| Formula | Case | Method | Nearest-neighbor distance from the molecule's Hf to surface Mo [Å] | Nearest-neighbor distance from the molecule's Hf to surface O [Å] | Vertical position of the precursor's Hf atom relative to the topmost non-hydrogen atom of the unperturbed layer, positive above [Å] | Bader charge of the adsorbate [e] |
|---|---|---|---|---|---|---|
| Mo(110), with half a layer of O in threefold hollows (2×1) | tetrakis(dimethylamido)hafnium adsorbed on a full inhibitor layer of (dimethylamino)trimethylsilane (bound by SiMe3(NMe2) → SiC3H9* + C2H6N*; 1.1 per nm²), less one molecule per cell,, 1.82 nm² cell | r2SCAN+rVV10 | 3.09 | 2.18 | -0.9 | 0.27 |